Calculated properties

Q: What does DFT (PBE) give for K3NaH4 (Pm-3m) (remark: doubtful: the cell and its end members may not have kept one structure)?
A: The excess enthalpy over a mechanical mixture of Fm-3m NaH and Fm-3m KH is 35.62 meV/atom.